DFT results

Calculations on lead dichloride (P-3m1) with r2SCAN+rVV10 yield a density of 5.01 g/cm³, an energy above competing phases of 98 meV/atom and a cohesive energy of 3.27 eV/atom. Experiment gives PbCl2 (Pnma) a cohesive energy of 797.8 kJ/mol (298.15 K, atomisation enthalpy at 298 K). Experiment gives PbCl2 (cotunnite, Pnma) a density of 5.85 g/cm³.
With r2SCAN+rVV10, we obtain for ordered Ba0.5Ca0.5As (P-62m) a density of 4.38 g/cm³, an energy above competing phases of 35 meV/atom and a cohesive energy of 3.90 eV/atom.
Calculations on Na5Sb2H (R3m) with r2SCAN meta-GGA yield a density of 2.82 g/cm³ and a cohesive energy of 2.04 eV/atom.
With r2SCAN meta-GGA, we obtain for Rh4H3 (Fd-3m) a density of 10.72 g/cm³, an energy above competing phases of 84 meV/atom, a cohesive energy of 4.04 eV/atom and a states at Fermi level of 0.55 per eV per atom.
With r2SCAN+rVV10, we obtain for tantalum disulphide (P3m1) a density of 6.89 g/cm³, an energy above competing phases of 14 meV/atom, a cohesive energy of 6.03 eV/atom and a states at Fermi level of 0.39 per eV per atom. Measurements on TaS2 (2s, P63/mmc) find a density of 6.93 g/cm³ (x-ray). Measurements on TaS2 (phase not stated) find a cohesive energy of 5.87 eV per atom.
With r2SCAN+rVV10, we obtain for MgSb2Se4 (Fd-3m) a density of 4.95 g/cm³, an energy above competing phases of 94 meV/atom and a cohesive energy of 3.13 eV/atom.
With r2SCAN meta-GGA, we obtain for γ-GeSi2N4 a density of 5.01 g/cm³, an energy above competing phases of 95 meV/atom and a cohesive energy of 5.44 eV/atom.
Calculations on CaBi2Br2 (R-3m) with r2SCAN+rVV10 yield a density of 5.73 g/cm³, an energy above competing phases of 47 meV/atom and a cohesive energy of 3.38 eV/atom.
Calculations on NaAlO2 (Fd-3m) with r2SCAN meta-GGA yield a density of 2.17 g/cm³. As measured, NaAlO2 (β, Pna21) has a density of 2.74 g/cm³.
Calculations on Tl4BaCl6 (P4/mmm) with r2SCAN+rVV10 yield a density of 6.11 g/cm³, an energy above competing phases of 30 meV/atom and a cohesive energy of 3.45 eV/atom.
With r2SCAN meta-GGA, we obtain for KTa2S4 (Pmm2) a density of 5.59 g/cm³, a cohesive energy of 5.48 eV/atom and a states at Fermi level of 0.31 per eV per atom.
Calculations on Ca(ClO2)2 (C2/m) with r2SCAN meta-GGA yield a density of 2.81 g/cm³, an energy above competing phases of 323 meV/atom and a cohesive energy of 3.16 eV/atom. Experimentally, Ca(ClO2)2 (phase not stated) has a density of 2.71 g/cm³ (298 K).